* MoO2 (Pbcn): BLYP (remark: doubtful: it includes the strain energy of another functional's geometry) heat of formation -2.1 eV/atom; vs measured: MoO2 (P21/c): formation enthalpy = -588.9 kJ/mol (298 K)
* Mg2PbSe2Te (Cmc21): DFT (LDA) (remark: doubtful: it includes the strain energy of another functional's geometry) heat of formation -0.8 eV/atom
* LiLa2AuO2Te2 (P-4m2): hybrid DFT (HSE06) heat of formation -2.2 eV/atom
* LaPd4Ag (F-43m): DFT (r2SCAN) heat of formation -0.6 eV/atom